Calculated properties

two-dimensional GeSe monolayer with the SnS-type lattice, at -2% strain along the zigzag axis with the other axis held, in a form that is relaxed from a start with the two planes slid opposite ways, and the metals close together between the chalcogens, on the polar form's lattice by r2SCAN (remark: not checked against measurements; the gap closes away from the polar form, so it's sensitive to the k-mesh) → relative energy E_rel with the polar configuration as reference -24.87 meV per 4-atom cell